Within PBEsol, a phosphorus-on-selenium substitution (10-fold site) in monoclinic Sr2Bi2O2Se3 in C2/m, no. 12 (1 in 9) is found to have a substitution energy of 1.92 eV.